SrLa3Mg4 in I41/amd
functional: HSE
theoretical bandgap energy: 0.0 eV

Sc2OsAu in P4/mmm
functional: RPA@r2SCAN
formation enthalpy: -0.6 eV/atom